{"compound": "Be3TlPBi2", "space_group": "P-6m2, #187", "method": "PBE", "density [g/cm³]": 7.175, "mean NN distance [Å]": 2.474, "unit cell dimension a [Å]": 3.702, "unit cell dimension c [Å]": 13.27, "average distance from the Tl site to its 12 nearest neighbors [Å]": 3.709}
{"compound": "Na3Pb2", "space_group": "C2/m, #12", "system": "+4.5% shear, axes [001] and [010]", "method": "PBE", "remark": "doubtful", "DOS within ~0.2 eV of EF [states/eV per atom]": 0.294}